{"compound": "HfZrO4", "space_group": "P21", "system": "Au on Zr's site, an ordered alloy", "method": "HSE06", "remark": "spin-orbit coupling matters here, and is left out; less sure for a partly filled d or f shell; a charge may not be stable; the host's gap may be too narrow", "transition level above valence band (+1/0) [eV]": 1.33, "transition level below conduction band (+1/0) [eV]": 4.42, "transition level above valence band (0/-1) [eV]": 1.47, "transition level below conduction band (0/-1) [eV]": 4.28}
{"compound": "bilayer of MoSSe (S-Mo-Se from the bottom) on MoSSe (Se-Mo-S from the bottom) midway between AbA BcB and AbA CaC stacking", "system": "bottom-up stacking notation, uppercase anions", "method": "HSE06-D3(BJ) on r²SCAN+rVV10 geometries", "remark": "not checked against measurements; sensitive to the layer spacing, which this method didn't relax", "energy relative to AbA BcB stacking [meV per unit cell]": 26.93}
{"compound": "non-crystalline In–Ga–Zn oxide with [In]:[Ga]:[Zn] = 2:1:1", "system": "O atom (of a hydroxyl; neighbours Zn at 1.94 Å (which has 4 O), Zn at 2.10 Å (5 O), In at 2.21 Å (5 O); H at 1.060 Å; 1.06 Å from the defect) at interstitial H (charge -1; as a hydroxyl; nearest metals Zn at 2.1 Å, Zn at 2.3 Å, Ga at 2.3 Å, In at 2.7 Å and In at 3.0 Å)", "method": "HSE06 on r²SCAN geometries", "remark": "such values missed their lab check; a learned potential made the glass; it may ionize in a larger cell; metals trap two of the electrons, and in HSE06 such forms are almost never as stable as charge +1", "quadrupole coupling C_Q of ¹⁷O [MHz]": 2.08, "field-gradient asymmetry η": 0.48}
{"compound": "gas-phase dissociative ionization e⁻ + SiMeI2 → SiI2⁺ + CH3 + 2 e⁻", "method": "B2GP-PLYP-D3(BJ)//ωB97X-D3(BJ)", "remark": "not checked against measurements", "thermochemical threshold energy at 0 K [eV]": 10.70}